{"compound": "gaseous Fe(CO)4(N2)", "system": "name: tetracarbonyl(dinitrogen)iron", "method": "ωB97X-D3(BJ)", "minimum center–ligand bond length r(Fe–C) [Å]": 1.789, "longest center-to-ligand Fe–C distance [Å]": 1.817, "Fe–N distance (center to ligand) [Å]": 1.928, "smallest C–Fe–C bond angle [°]": 89, "maximum C-Fe-C angle [°]": 120, "smallest carbon–iron–nitrogen angle [°]": 91}